DFT results

clean amorphous InGaZnO4 surface, C atom (bonded to H and 2 C; one of 3 alike) of adsorbed InCp (with a ligand detached from its metal), coverage = 0.86/nm2 by r2SCAN+rVV10 (remark: one small patch, and a learned potential made the glass; partly dissociated, with a bond stretched by over 18%) → bond length C-H 1.08 Å, shortest bond length C-C 1.38 Å, longest bond length C-C 1.45 Å, height above the adsorbate-free surface's top heavy atom 0.7 Å